When gaseous TiCpH (name: (cyclopentadienyl)hydridotitanium) is calculated with ωB97M-V//ωB97X-D3(BJ), the change in the cation's energy on relaxing from the neutral's geometry is -0.13 eV. We ran ωB97M-V//ωB97X-D3(BJ) on the gas-phase dissociation GeF(dmamp)⁻ (rearranged) → GeF⁻ + dmamp (dmamp: 1-dimethylamino-2-methyl-2-propoxo) (remark: not checked against measurements; the ion is at best metastable; a dipole-bound anion wouldn't show in this basis) and found that its dissociation energy at 0 K is 3.65 eV. We ran r2SCAN+rVV10 on the polar Pca2₁ phase of ZrO2 with 6.25 cat.% Ga and 6.25 cat.% Nb (zero stress, one Zr28Ga2Nb2O64 special quasirandom structure (SQS)) and found that its density is 6.031 g/cm³ and its effective polar phonon frequency is 297 cm-1. When the intermediate in the aqueous cleavage of the Si-Si bond of Si(SiH3)(OH)2-SiH3 (a cluster model of silicon) by water (helped by NH3) (3 further explicit waters, etchant at 1 mol/L, associative path; at this point: adduct) is calculated with B3LYP-D4/C-PCM, the Si-Si distance (bond to the leaving group) is 2.368 Å.